1. CsLuSeTe (R3m): GGA-PBEsol elastic constant C13 19.28 GPa, elastic constant C33 73.17 GPa, elastic constant C44 18.21 GPa, Poisson's ratio (Hill average) 0.260, longitudinal speed of sound in a polycrystal 3.064 km/s, transverse speed of sound in a polycrystal 1.744 km/s